Computed values

Q: What does rev-vdW-DF2 give for a (201)-oriented AlPd surface (#198) (outer planes as cut: Al/Al/Pd/Pd at depths of 0.0/0.3/0.5/0.7 Å) (remark: not checked against measurements)?
A: The E_surf is 2.0 J m⁻².

Task: estimate the RPBE result for Al on the Si site at the (101) twin boundary in MnP-type NiSi (solute coverage of one atom per 1.01 nm²) (remark: not checked against measurements; the fracture surfaces are metastable).
Answer: Rice-Wang strengthening energy per solute atom (positive = strengthening, negative = embrittling), solute left at its as-cleaved site 0.14 eV

Q: What does r²SCAN on r²SCAN+rVV10 geometries give for a surface O atom (bonded to 3 Ru, and to Hf of the adsorbate; 0.2 Å above the adsorbate-free surface's top heavy atom) beside intact adsorbed HfCl4 on Ru(0001)-(2×2) with 0.25 ML of O in hcp sites (adsorption density 0.99 nm⁻²)?
A: The Q_Bader of O (ground state) is -1.07 e and the final-state Bader charge of O, including the core-hole charge is -0.74 e.

Task: estimate the DFT (PBEsol) result for a single Co adatom on one layer of pseudomorphic Ti on Ta(110) (remark: the program warned about an electronic state; functionals disagree on its spin; the added element's arrangement is assumed).
Answer: energy change when the adatom swaps with a surface atom -0.590 eV

Q: What does B3LYP-D4/C-PCM give for the third transition state in the aqueous cleavage of the Si-N bond of Si(NH2)(OH)2-NH2 (a cluster model of silicon nitride) by HF with H3O⁺ (3 further explicit waters, etchant at 1 mol/L, its parts already together, associative path; at this point: Si-F forms and 3 H transfers)?
A: The d(Si–N) for the bond to the leaving group is 1.942 angstrom, the abs(ν_imag) is 188 cm-1, the forming Si–F bond distance is 2.315 angstrom and the angle θ between the incipient bond and the bond to the leaving group (LG) is 81 °.

Task: estimate the r²SCAN ΔSCF on r²SCAN+rVV10 geometries result for a Ga atom (in C4H10Ga; bonded to 2 C, and to 2 O of the surface) of the adsorbed product of the step O-H* + GaEt3 → O-GaEt2* + C2H6 on hydroxylated α-Al2O3(0001) surface with 15.3 bridging OH groups per nm² (adsorption density 0.73 nm⁻²) (remark: its lab check passed, but had no case like this; its calibration, in a metal, may not carry over; the product may have lower forms).
Answer: Ga 2p3/2 core ionization energy (relative to the vacuum level of the surface with no adsorbate, calibrated using one experimental peak) 1120.71 eV

Q: What does RPBE//rev-vdW-DF2 give for the reaction Co(EtCp)2* → Co(cyclo[C(CHCH3)CHCHCHCH])(EtCp)* + H* on Al/Co-terminated CoAl(110) (remark: the reactant is unbound in this method, so this means little)?
A: The intrinsic activation energy of the surface step, from the adsorbed reactant is 0.77 eV.

Q: What does ωB97M-V/SMD//B3LYP-D4 give for HF2⁻-induced splitting of Si(OH)3-SnH3 (SiGeSn model cluster) at its Si–Sn bond under aqueous conditions (3 extra explicit H2O, [etchant] = 1 M, associative pathway) (remark: this method missed its lab check)?
A: The ΔEel(separated reactants → product complex) is -155.6 kJ mol⁻¹.

Task: estimate the r²SCAN ΔSCF on r²SCAN+rVV10 geometries result for an O atom (bonded to H and C) of intact adsorbed acetic acid on Si-terminated bare CoSi2(111) surface (outermost trilayer Si-Co-Si) (adsorption density 0.91 nm⁻²) (remark: its lab check passed, but had no case like this; at best metastable, as a reacted form is lower).
Answer: O 1s core-level binding energy relative to EF (calibrated against one experimental peak) 533.43 eV

Task: estimate the r2SCAN meta-GGA result for wurtzite AlN ((0001) film at -2% biaxial strain, lowest unconstrained path found for polarization reversal in 48 formula units) (remark: not checked against measurements).
Answer: barrier height for polarization switching 101.7 meV per formula unit

Q: What does ωB97M-V/C-PCM//B3LYP-D4 give for the aqueous oxidation of the Si-H bond of Si(SiH3)(PH2)(OH)-H (a cluster model of silicon with phosphorus) by HO2⁻ (3 further explicit waters, etchant at 1 mol/L, multistep oxidation) (remark: this method missed its lab check; probably too high, as this functional overestimates saddles with a long O-O bond)?
A: The relative Gibbs energy of TS2 at 25 °C (forming H-O, breaking Si-H and O-O, transferring H, separated reactants = 0) is 40.4 kJ mol⁻¹.

Q: What does PBE0-D3(BJ)/SMD//B3LYP-D4 give for the aqueous cleavage of the Si-O bond of Si(CH3)3-OSi(OH)3 (a cluster model of a silylated oxide or low-k film) by HF (3 extra explicit H2O, [etchant] = 1 M, associative pathway) (remark: this method missed its lab check; the change with temperature is unreliable)?
A: The log10 of the per-bond transition state theory rate in s⁻¹ at 80 °C in 1 M etchant is -6.4.

Task: estimate the HSE06 (relaxed in HSE06) + transition-state theory with r²SCAN prefactors result for hydrogen interstitial defect in a-Ga-Zn-O, Ga/Zn = 1/1 (mean across sites) (remark: a learned potential made the glass; not checked against measurements).
Answer: log10(rate/s⁻¹) at T = 100 °C, Grotthuss-type proton hop from O to O with the lowest barrier, charge +1 3.9, log10(rate/s⁻¹) at T = 250 °C, Grotthuss-type proton hop from O to O with the lowest barrier, charge +1 6.4 and log10(rate/s⁻¹) at T = 400 °C, Grotthuss-type proton hop from O to O with the lowest barrier, charge +1 7.9

Task: estimate the rev-vdW-DF2 result for benzotriazole adsorbed on TiN(111), with a full layer of O in the places of the next N, and H on one O in three (coverage 1.08 per nm², intact) (remark: not checked against measurements; an idealized termination).
Answer: adsorbate binding energy Eb (more negative = stronger binding) -0.97 eV

Q: What does r²SCAN+rVV10 give for the 4-cation-layer unsupported (101) slab of anatase TiO2 (space group I41/amd) (2×1 cell, with 2 × (O replaced by 2 F) on each face per 39 Å² cell) (remark: not checked against measurements)?
A: The cation Bader charge averaged over cation layer 1 on both sides (layer 1 = outermost) is 2.39 e and the cation Bader charge averaged over cation layer 2 on both sides (layer 1 = outermost) is 2.36 e.

Q: What does RPBE//r²SCAN+rVV10 give for the reaction O-H* + SiCl4 → O-SiCl3* + HCl (first ligand exchange) on hydroxylated m-HfO2(-111) with 2.3 terminal and 2.3 bridging OH groups per nm² (1.31 nm² supercell) (remark: r2SCAN+rVV10 missed its lab check on barriers; a higher saddle may lie on the way; no saddle was found)?
A: The energy barrier measured from the start of the path is 0.81 eV.